Computed values

At the r²SCAN level, Ca_Si in NbSi2 (niobium disilicide) (P6_222, No. 180) (rich limits set by the pure elements or spontaneous vacancies, ignoring other compounds) (remark: not checked against measurements) shows a solution energy (Nb-rich, Ca from bulk Ca) of 2.56 eV and a solution energy (Si-rich, Ca from bulk Ca) of 3.36 eV. According to harmonic transition-state theory on r2SCAN+rVV10//rev-vdW-DF2, the reaction Ti(CH3)* + H* → Ti* + CH4* on Si/Ti-terminated C54-TiSi2(131) (axes a < b < c) (remark: the same calculation in rev-vdW-DF2 missed its lab check on barriers; the saddle is only one stage's, and another may be higher; DFT didn't follow the whole path) has a log10 of the forward rate constant in s⁻¹ (200 °C, per site at unit coverages) of 3.6, a log10 of the forward rate constant in s⁻¹ (300 °C, per site at unit coverages) of 5.4, a log10 of the forward rate constant in s⁻¹ (400 °C, per site at unit coverages) of 6.6 and a log10 of the backward rate constant in s⁻¹ (300 °C, per site at unit coverages) of 7.0. At the LAK on r2SCAN geometries level, an O atom (bonded to 2 In and 1 Ga; 2.93 Å from the defect) at an O vacancy with one H 2.1 Å away (charge -1; as H on metal; the missing O was bonded to 2 Ga and 1 Zn; the metals nearest to the vacant site are Ga at 1.4 Å, Ga at 1.4 Å, Zn at 1.9 Å, Ga at 3.8 Å and In at 3.8 Å) in low-density a-InGaZnO4 (ρ = 5.24 g/cm³) (remark: such values missed their lab check; a learned potential made the glass; metals trap two of the electrons, and in HSE06 such forms are almost never as stable as charge +1) shows a quadrupole coupling C_Q of ¹⁷O of 4.45 MHz. At the r²SCAN level, a vacancy of Y next to interstitial H in cubic Y2O3 (Ia-3) (charge -2, C1 symmetry, local vibrational mode: the highest of 3 found about its light atoms, mainly a stretch of O-H) shows a share of the mode's kinetic energy (on the defect's H) of 0.94, a share of the mode's kinetic energy (on an O 0.97 Å from the defect's H) of 0.06 and an angle of the motion from a ⟨111⟩ direction (for the defect's H) of 10 degrees. According to one-shot HSE06 on r2SCAN+rVV10 orbitals and geometries, a freestanding (111)-oriented Hf0.5Zr0.5O2 thin film 3 cation layers thick, cut from the ferroelectric orthorhombic Pca2_1 phase (polar axis c, Hf and Zr in alternate planes, with 4 H2O taken up on each face and 1 × (H⁺ taken off on the positive face and H⁺ added on the negative face) per 45 Å² cell) (remark: not checked against measurements; some molecules are loosely bound and turn easily; sensitive to the arrangement of H; the k-mesh can miss a band edge) has an electron affinity (from the bulk band edge, polarization's negative face) of 0.30 eV. At the r2SCAN+rVV10 level, a supported Bi_4 cluster on the θ-TaN(0001) surface with a complete NH layer in the next N positions (unreacted with the surface) (remark: this method missed its lab check; the program warned about an electronic state; the slab's magnetism may be an artefact; an idealized termination) shows an energy of the heaped or upright form less the flat-lying form of -1.35 eV. At the DD-r2SCAN level, Si_Hf–W_Hf in monoclinic hafnium dioxide (P2_1/c, No. 14) (net spin 1 μB at charge +1 and 2 μB at charge 0, in a metastable form at charge +1) (remark: the host also self-traps holes; such values missed their lab check) shows a vertical emission energy if radiative (hole capture at charge 0) of 2.72 eV and a vertical photoionization energy (hole release from charge +1) of 4.62 eV. At the RPBE//r2SCAN+rVV10 level, the reaction PH2C(CH3)3(g) → PHC(CH3)3* + H* (dissociative adsorption) at neighbouring atoms of two dimers in one row (bare Si and bare Si) on clean Si(001)-(2×1) (2.36 nm² cell) (remark: r2SCAN+rVV10 missed its lab check on barriers; the path was followed in a higher electronic state) shows an activation barrier (from the adsorbed state) of 0.38 eV. According to HSE06, Hf on Si's site next to Hf on Si's site in alpha-quartz SiO2 (P3221) (charge -1, spin 1/2, about C1 symmetry, nucleus: Si with 4 O at 1.58 to 1.63 Å, 5.15 Å from the atom with the most spin) has a net spin on the atom (in its Voronoi cell) of 0.004 electrons, a net s spin on the atom (in its PAW sphere) of 0.001 electrons, a net p spin on the atom (in its PAW sphere) of 0.002 electrons and a net d spin on the atom (in its PAW sphere) of 0.001 electrons. According to r2SCAN+rVV10, the reaction HCl(g) → Cl* + H* (dissociative adsorption) at the two atoms of one dimer (bare As and bare As) on adsorbate-free AlAs(001)-c(4×4)β (the dimer is the middle one of its block, 1.28 nm² cell) has a change in the cell's outward dipole (at the transition state, from the surface before the step) of -0.36 e Å, a Hirshfeld charge of the reacting Cl atom (at the transition state) of -0.28 e, a Hirshfeld charge of the reacting H atom (at the transition state) of 0.01 e and a change in the cell's outward dipole (with the products adsorbed, from the surface before the step) of -0.21 e Å. According to r²SCAN, interstitial H at the threading edge (a-type) dislocation in GaN (P63mc) (Burgers vector 1/3⟨11-20⟩, line along [0001], glide plane (1-100), core structure: 8 ring, one defect per 10.4 Å of line) has a distance from H to its nearest atom (at the core, charge +1) of 1.03 Å, a Löwdin charge of H (at the core, charge +1) of 0.30 e, a distance of its best site from the core's centre (charge +1) of 1.8 Å and an excess Voronoi volume of its best site in the clean core (charge +1) of 9.9 %. According to r2SCAN+rVV10, the reaction NH2(g) + H* → NH3(g) (abstraction by a radical) at a surface N adatom on InN (0001) growth surface, 2×2, with N adatoms and H surface coverage (1.30 nm² cell) has a zero-point correction to the transition-state energy (relative to the separated reactants) of 0.07 eV and a zero-point correction to the reaction energy (from the separated reactants to the separated products) of 0.11 eV. At the r²SCAN level, an In atom (with a share of the trapped electrons; neighbours O at 2.15, 2.16 and 2.24 Å; nearest metal In at 2.85 Å; 2.09 Å from the defect) at an O vacancy holding one H (charge -1; as H on metal; the missing O was bonded to 3 In and 1 Zn; nearest metals In at 2.1 Å, In at 2.1 Å, Zn at 2.2 Å, In at 2.6 Å and Zn at 3.7 Å) in amorphous oxide with a metal composition of In:Ga:Zn = 10:1:1 (remark: not checked against measurements; a learned potential made the glass; it may ionize in a larger cell; metals trap two of the electrons, and in HSE06 such forms are almost never as stable as charge +1; without the cell's charged background, about 0.2 eV higher per unit of positive charge; with the core hole its sign may differ) shows an initial-state In 1s binding-energy shift (relative to its element's mean in the defect-free film) of 0.47 eV and an initial-state In 1s binding-energy shift (relative to the same atom without the defect) of -0.18 eV. According to ωB97X-D3(BJ), the oxidative addition Pt(CH3)2(CO)(g) + H2O(g) → PtH(CH3)2(OH)(CO)(g) (remark: a species has a lower, rearranged form) has a Hirshfeld charge on the Pt in the product of 0.43 e. According to r2SCAN+rVV10, Ca-substituted wurtzite ZnO (25% cation-site substitution) ((0001) film at -2% biaxial strain, one quasi-random Zn36Ca12O48 cell, single domain) (remark: not checked against measurements) has a piezoelectric constant e33 of 1.46 C/m², a piezoelectric constant e31 of -0.70 C/m², a piezoelectric constant e15 of -0.58 C/m² and a piezoelectric constant e31,f of a clamped film of -1.64 C/m². At the rev-vdW-DF2 level, H2* dissociation to 2 H* on Ru(0001) + 2.5 MeCp/nm² (1.59 nm² cell) (remark: this method missed its lab check on clean surfaces' barriers) shows a reverse activation barrier from the separately adsorbed products of 0.84 eV and an energy of the transition state relative to the gas-phase reactant of -0.36 eV. According to r²SCAN, Nb substituting for Pt at the (111) coherent twin boundary in Pt (platinum) (Fm-3m, No. 225) (remark: this method missed its lab check; the reference site may not be converged) has a change in the fault energy per 1% of sites (estimated for a dilute random solution) of -4.7 mJ/m². According to r2SCAN ΔSCF on r2SCAN+rVV10 geometries, a Cl atom (bonded to Al of the surface) of reacted SiMe3Cl (split into C3H9Si (on F) and Cl (on Al)) on F/AlN(0001) at θ = 0.75 F per surface Al (coverage 1.00 per nm²) (remark: its lab check passed, but had no case like this; the slab has an unscreened polarization field; the slab's own field lowers the top's lines by roughly 0.55 eV against the substrate's; other products may be lower) has a core-level Cl 2p3/2 binding energy (from the vacuum level of the adsorbate-free surface, calibrated to one measured line) of 204.70 eV. At the rev-vdW-DF2 on r2SCAN+rVV10 geometries level, the reaction Al-O + H2S → Al-SH + H-O of one molecule with one Al-O bond in non-crystalline LaAlO3 (lowest found in a search over such bonds) (remark: the same calculation in r2SCAN+rVV10 missed its lab check on reaction energies; a learned potential made the glass; the search is unsure in glasses with a metal; the attacked bond doesn't fully break; includes a lasting rearrangement of the glass) shows a reaction energy (from the free gas and the empty glass, negative if favourable) of 0.21 eV. At the r2SCAN+rVV10 level, a free-standing (100) film of 7 cation layers cut from antipolar orthorhombic (Pbca) ZrO2 (indexed on a 10.1 × 5.3 × 5.1 Å cell, bare) (remark: not checked against measurements) shows a surface stress along the cell's 5.08 Å edge (positive if tensile) of 0.37 N/m, a surface stress perpendicular to the cell's 5.08 Å edge (positive if tensile) of 2.89 N/m and a magnitude of the shear surface stress along the cell's 5.08 Å edge of 3.61 N/m. According to optB86b-vdW on r2SCAN geometries, Pt_Pd in Pd2Si (dipalladium silicide) (P-62m, No. 189) (the lowest of the inequivalent sites) (remark: not checked against measurements) has a solution energy (against bulk Pt and bulk Pd) of -0.08 eV. According to r2SCAN + T-matrix and Boltzmann transport, Sn on Zn's site in ZnTe (F-43m) (neutral, Sn relaxed off the site, like an interstitial beside a vacancy, 1e20 defects/cm³) (remark: this method missed its lab check) has a lattice thermal conductivity at 200 K of 10.8 W/(m K), a lattice thermal conductivity at 400 K of 6.70 W/(m K) and a lattice thermal conductivity at 600 K of 4.84 W/(m K). According to r2SCAN+rVV10, the reaction Ni* + 2 Cl* + 2 CH3OH(g) → Ni(OCH3)2(g) + 2 HCl(g) at the added Ni atom (originally bonded to 4 Cl) on NiCl2(10-14) with one added NiCl2 unit (1.44 nm² cell) (remark: this method missed its lab check on which materials etch) has an overall reaction energy per atom removed of 2.88 eV. At the harmonic transition-state theory on r2SCAN+rVV10//rev-vdW-DF2 level, loss of one H atom from adsorbed AlH2(CH2CHCH2) to the surface, forming AlH(CH2CHCH2)* and H*, on Al-terminated NiAl(100) (remark: the same calculation in rev-vdW-DF2 missed its lab check on barriers) shows a log10 of the forward rate constant in s⁻¹ (200 °C) of 7.5, a log10 of the forward rate constant in s⁻¹ (300 °C) of 8.6, a log10 of the forward rate constant in s⁻¹ (400 °C) of 9.3, a log10 of the backward rate constant in s⁻¹ (300 °C, per site at unit coverages) of 8.7 and a log10 of the reaction probability per collision from the gas (300 °C) of 0.0.